First-principles data

formula; symmetry; case; theory; remark; result
H-terminated Si₀.₅Ge₀.₅(100)-(2×1) with one H per dimer atom; -; etch step (*GeH)(*Si)2Si(OH) + H2O(g) → (*Si)2Si(OH)2 + *GeH2 (H2O breaking the Si-Ge dimer bond), Si site with initial bond lengths Si–O 1.66 Å, Si–Si 2.35 and 2.36 Å, Si–Ge 2.47 Å, cleavage of the 2.47 Å bond, 1.22 nm² surface cell; transition-state theory on rev-vdW-DF2//r²SCAN+rVV10; "r2SCAN+rVV10 missed its lab check on barriers; one random arrangement of the alloy"; "log base 10 of the per-second reaction rate constant of the adsorbed species at 25 °C -7.1; log base 10 of the per-second reaction rate constant of the adsorbed species at 250 °C 0.8; log base 10 of the per-second reaction rate constant of the adsorbed species at 600 °C 5.0"
In₂O₃ in the amorphous phase; -; "O atom (bonded to 3 In; 3.30 Å from the defect) at an O vacancy holding two H (charge +2; as one H on metal and a hydroxyl; the missing O was bonded to 3 In; nearest metals In at 2.2 Å, In at 2.3 Å, In at 2.4 Å, In at 3.2 Å and In at 3.2 Å)"; r2SCAN; "not checked against measurements; a learned potential made the glass; without the cell's charged background, about 0.2 eV higher per unit of positive charge; with the core hole its sign may differ"; "initial-state chemical shift of the O 1s binding energy from its mean in the defect-free film -0.08 eV; initial-state chemical shift of the O 1s XPS binding energy from the same atom's defect-free value 0.06 eV"
Ti occupying Al sites at the coincidence-lattice interface of Al₃Sc(111) against N-terminated TiN(111); -; 1 solute per 0.87 nm², 1:4 surface unit cell match, twist angle 0°, TiN strain -3.4% and -3.4%; PBEsol; "the same calculation in r2SCAN missed its lab check; an idealized interface, with no sites tried inside the TiN; the conductor would break within itself first"; Rice-Wang change in cleavage work per impurity atom (negative when embrittling), impurity left on the Al₃Sc side of the cleaved interface 1.85 eV
ruthenium metal; P6₃/mmc; ordered alloy with W on 1 of 16 Ru sites, cell formula Ru₁₅W, SG P6̄m2, charge 0, tensile axis [0001], other σij = 0; r2SCAN; -; "strain energy at 11.9% tensile strain 272.4 meV per atom; strain energy at 12.5% tensile strain 295.5 meV per atom; strain energy at 12.8% tensile strain 306.6 meV per atom; strain energy at 13.1% tensile strain 317.8 meV per atom; strain energy at 13.4% tensile strain 328.6 meV per atom; strain energy at 13.8% tensile strain 339.3 meV per atom"
monoclinic zirconium oxide; -; Si–Al defect pair (Si_Zr–Al_Zr), charge 0, spin 1/2, about C1 symmetry, nucleus: O with 1 Si at 1.66 Å and 2 Zr at 2.21 to 2.78 Å, 2.12 Å from the atom with the most spin; PBEsol on HSE06 geometries; a lower, rearranged state exists; "¹⁷O Fermi contact term -52.6 MHz; anisotropic part b of the ¹⁷O hyperfine interaction (A∥ = a_iso + 2b) -58.9 MHz; ¹⁷O nuclear quadrupole coupling e²Qq/h 5.31 MHz; Voronoi spin population of the atom 0.369 electrons"
wurtzite aluminium nitride; -; Y–Ca defect pair (Y_Al–Ca_Al), charge +1, spin 1, about Cs symmetry, nucleus: N with 4 Al at 1.86 to 1.90 Å, 2.79 Å from the atom with the most spin, mean of 2 alike; HSE06; the sign means little, as η is near 1; "e²Qq/h (¹⁴N) 0.14 MHz; electric field gradient asymmetry parameter 0.92"
gas-phase ligand exchange between Zr(CH₃)₂Cl₂ and Al(CH₃)₃ to form Zr(CH₃)₃Cl and Al(CH₃)₂Cl; -; -; ωB97X-D3(BJ); -; "bond length r(Zr–Cl) (reactant 1, reacting bond) 2.34 angstrom; Mayer bond order in reactant 1 of the Zr–Cl bond involved in the reaction 1.05; Zr partial charge in the first reactant (Hirshfeld scheme) 0.69 e; length of the reacting Al–C bond in the second reactant 1.96 angstrom; Mayer bond order of the reacting Al-C bond in the second reactant 1.05; Hirshfeld charge on Al in the second reactant 0.59 e"
CoCl2(10-14) with one added CoCl2 unit; -; ligand transfer Cl* + Hhfac → hfac* + HCl, which hands hfac to the added Co atom (originally bonded to 4 Cl), 1.49 nm² cell; r²SCAN+rVV10; -; "O-Co separation at the saddle point (bond formed in the reaction) 2.00 angstrom; H-Cl separation at the saddle point (bond formed in the reaction) 1.48 angstrom; H-O separation at the saddle point (bond broken in the reaction) 1.28 angstrom; Cl-Co separation at the saddle point (bond broken in the reaction) 2.36 angstrom; lower bound on ν‡, the imaginary frequency at the saddle point 479 cm^-1"
bare Ir(111); -; "Co atom (in C10H9Co2O4; bonded to 3 C and Co, and to 2 Ir of the surface; one of 2 alike) of reacted dicobalt hexacarbonyl tert-butylacetylene (split into C10H9Co2O4 (on Ir), 2 × CO (on Ir) and H (on Ir)), coverage 0.63 per nm²"; r²SCAN ΔSCF on r²SCAN+rVV10 geometries; "its lab check passed, but had no case like this; its calibration, in a metal, may not carry over; other products may be lower; less sure for a transition metal in a compound"; Co 2p3/2 BE (vs. EF, one-point calibration to experiment) 778.68 eV
aqueous cleavage of the Si-O bond of Si-OH at a corner of the cube Si8O12, whose other corners bear H (a cluster model of SiO2) by HF; -; 3 additional explicit H₂O, etchant at 1 mol L⁻¹, associative reaction path; ωB97M-V/C-PCM//B3LYP-D4; this method missed its lab check; "ΔG(separated reactants → TS1) for Si-F formation with 2 H transfers at 25 °C 78.0 kJ/mol; Gibbs free energy of the first intermediate (adduct) relative to the separated reactants at 25 °C 66.9 kJ/mol; G(TS2, 2 H transfers) − G(separated reactants) at 25 °C 74.5 kJ/mol; relative free energy at 25 °C of the adduct formed as the second intermediate, with the sum of the isolated reactants set to zero 48.4 kJ/mol"
Ga₂O₃ glass; -; reaction Ga-O + HF → Ga-F + H-O of one molecule with one Ga-O bond, single reaction site picked for a low TS: breaking bond 1.84 Å, first shell of attacked Ga 4 O, first shell of leaving O 3 Ga, angles to the bond at leaving atom 94° and 118°; r²SCAN+rVV10; "this method missed its lab check on reaction energies; a learned potential made the glass; other bonds change too; the search is unsure in glasses with a metal; the attacked bond doesn't fully break"; "Gibbs free energy of reaction at 25 °C with each gas at 1 bar -0.50 eV; Gibbs free energy of reaction at 400 °C with each gas at 1 bar 0.05 eV; Gibbs free energy of reaction at 900 °C with each gas at 1 bar 0.76 eV"
baddeleyite-type hafnium dioxide; -; Nb–F defect pair (Nb_Hf–F_O), charge -1, spin 1/2, on the O site with 3 Hf at a mean 2.08 Å, about C1 symmetry, nucleus: Hf with 7 O at 2.08 to 2.25 Å, 3.21 Å from the atom with the most spin; HSE06; "hardly checked against measurements for such a metal; this charge is never the stable one; the isotropic part lacks core polarization"; "¹⁷⁷Hf principal hyperfine coupling constant (smallest in magnitude) 1.72 MHz; ¹⁷⁷Hf HFC principal value Aii (second largest in magnitude) 8.27 MHz; ¹⁷⁷Hf HFC principal value Aii (greatest in magnitude) 9.47 MHz"
diamond cubic Si; Fd-3m; N on Si's site next to interstitial C, net spin 0 μB at charge +1 and 1 μB at charge 0; r2SCAN; such energies were too low in their lab check; "photon energy of vertical emission on electron capture at charge +1, if radiative 0.45 eV; vertical valence-band-to-defect transition energy, initial charge +1 0.32 eV"
fluorine substituting for oxygen in amorphous InGaZnO₄ with a low density of 5.53 g/cm³; -; O site with Ga–O = 1.83 Å, Zn–O = 1.98, 2.49 Å and In–O = 2.16 Å before defect formation; r2SCAN; "a learned potential made the glass; not checked against measurements; one site in one model"; Fermi level, counted upwards from the conduction band minimum, at which the ion takes two electrons and parts into a neutral O vacancy and a distant ion (charge +1) 0.71 eV
cubic calcium difluoride; -; vacancy–Na defect pair (V_F–Na_Ca), lowest-energy structure taken separately for each charge; HSE06; not checked against measurements; "ΔV_rel (q = +1, EF = EV) 1.8 Å³; relaxation volume (charge state +1, electron reservoir at the CBM) 14.0 Å³"
oxidation of the Ge–H bond in the SiGe cluster model Ge(SiH₃)₃–H by ClO⁻ in water; -; microsolvated by 3 additional waters, 1 mol/L etchant, concerted oxidation; ωB97M-V/SMD//B3LYP-D4; "this method missed its lab check; the change with temperature is unreliable; B3LYP-D4 and ωB97M-V disagree, so the saddle may be misplaced; only the oxidant's O transfer was searched, and its Cl transfer may be much faster; ωB97M-V's barriers for Ge and SiGe are far above those from measured etch rates"; "activation free energy at 80 °C (largest rise from the reactants or any earlier minimum) 121.9 kJ/mol; base-10 logarithm of the per-bond Eyring rate in s⁻¹ at 80 °C and an etchant concentration of 1 mol L⁻¹ -5.2"
wurtzite zinc(II) oxide; P6₃mc; F–Ag defect pair (F_O–Ag_Zn), charge +1, spin 1/2, about Cs symmetry, nucleus: O with 3 Zn at 1.94 to 1.99 Å and 1 Ag at 2.05 Å, 2.05 Å from the atom with the most spin, mean of 2 alike; r²SCAN on HSE06 geometries; -; "¹⁷O nuclear quadrupole coupling e²Qq/h -1.90 MHz; Voronoi spin population of the atom 0.136 electrons"
hafnium diboride; P6/mmm; Cl in an interstitial position, HCl and H₂ partial pressures of 1 bar each, compound formation neglected; PBEsol on rescaled r²SCAN geometries; not checked against measurements; "log10 of the equilibrium concentration of dissolved Cl in atoms per host atom at 100 °C -178.9; log10 of the equilibrium concentration of dissolved Cl in atoms per host atom at 400 °C -101.6; log10 of the equilibrium concentration of dissolved Cl in atoms per host atom at 800 °C -65.7"
zero-bias junction of w-ZnO(0001) with Ti-terminated TiN(111) on both sides; -; 8 cation planes thick, rock-salt TiN strained to fit the film, single domain, planes counted from the interface that the polarization points away from; r²SCAN+rVV10; "not checked against measurements; an interface reacted"; "DOS at the Fermi level in cation layer 1 0.12 per eV per cation; DOS at the Fermi level in cation layer 2 0.030 per eV per cation; DOS at the Fermi level in cation layer 3 0.013 per eV per cation; DOS at the Fermi level in cation layer 4 0.012 per eV per cation; DOS at the Fermi level in cation layer 5 0.013 per eV per cation; DOS at the Fermi level in cation layer 6 0.013 per eV per cation"
h-boron nitride; -; vacancy–C defect pair (V_N–C_B), at the measured lattice, charge 0, atom: N with 1 C at 1.38 Å and 2 B at 1.46 to 1.47 Å, 1.4 Å from the defect; HSE06 ΔSCF on r²SCAN geometries; such values missed their lab check; ΔBE(N 1s) vs. defect-free bulk 0.70 eV
rutile titania; P4₂/mnm; vacancy–F defect pair (V_O–F_O), q = +3; r2SCAN; such values missed their lab check; "initial-state O 1s BE shift vs. pristine bulk (one atom, 4.8 Å from defect center) 0.44 eV; initial-state O 1s BE shift vs. pristine bulk (one atom, 5.2 Å from defect center) 0.20 eV"
amorphous Ta3N5; -; reaction Ta-N + NH3 → Ta-NH2 + H-N of one molecule with one Ta-N bond, mean over 2 typical bonds; r²SCAN+rVV10; "barely checked against measurements; a learned potential made the glass; probably about 0.2 eV too low, to judge by coupled cluster on molecules; the search is unsure in glasses with a metal; the molecule may have easier ways to react; at some sites the attacked bond doesn't fully break"; ΔE‡ (relative to the separated gas molecule and glass) 2.51 eV
reaction AlCpCl2* → AlCpCl* + Cl* on Al/Cu-terminated η2-CuAl(001) (axes b < c < a); -; -; r²SCAN+rVV10//rev-vdW-DF2; this method puts whole depositions too far uphill; reaction energy with each species adsorbed separately 0.42 eV
clean tungsten (110) surface; -; reaction TiCl4 → TiCl3* + Cl* (dissociative adsorption), surface cell area 1.13 nm²; RPBE//r²SCAN+rVV10; "not checked against measurements; a more strongly bound state lies off this path"; adsorption energy of the reactant before it reacts (negative values mean binding) -1.34 eV